Simulation summary

* WMoGa2O8F2 in No. 115: r²SCAN (remark: doubtful: the cell and its end members may not have kept one structure) energy relative to the composition-weighted average of GaMoO4F and GaWO4F in their P4/nmm forms 0.045 meV atom⁻¹